DFT results

Q: What does r2SCAN meta-GGA give for the Co3N4Si(210) surface in Pmn2_1, #31?
A: The specific surface energy is 1.44 J/m2.

Q: What does r²SCAN+rVV10 give for Mg2O3Zn in C2/m, #12?
A: The ρ_calc is 4.79 g/cc, the E_compound − E_competing phases is 24 meV/atom and the cohesive energy is 4.86 eV per atom.

Task: estimate the r²SCAN+rVV10 result for B38LiN38 in P-3, #147.
Answer: E_f -1.37 eV per atom

Task: estimate the HSE06 hybrid DFT result for langasite-type barium niobium gallium silicate.
Answer: calculated electronic band gap 5.21 eV

Task: estimate the r²SCAN+U result for Ba4HfMn3O32P8 in C2/m, #12 (remark: the magnetic order is undecided).
Answer: magnetic moment 0.06 μ_B/atom

Task: estimate the r2SCAN meta-GGA result for Co7Pt24Si in Pm-3m, #221.
Answer: bulk elastic modulus 245 GPa

Task: estimate the r2SCAN meta-GGA result for Hf2SeSi3 in Cmcm, #63.
Answer: ρ_calc 8.39 g/cc, E_compound − E_competing phases 9 meV/atom, cohesive energy 5.73 eV per atom and density of states at the Fermi level 0.17 per eV per atom

Task: estimate the r2SCAN meta-GGA result for Ga7Al9SiAs15 in R3m.
Answer: E_f -0.49 eV per atom